DFT results

Formula  Symmetry  Method  Remark  Formation energy [eV atom⁻¹]  measured
anatase-type zirconia  I41/amd  DFT (PBE)  doubtful: it includes the strain energy of another functional's geometry  -3.41  ZrO2 (phase not stated): formation enthalpy = -1100.6 kJ/mol (298 K)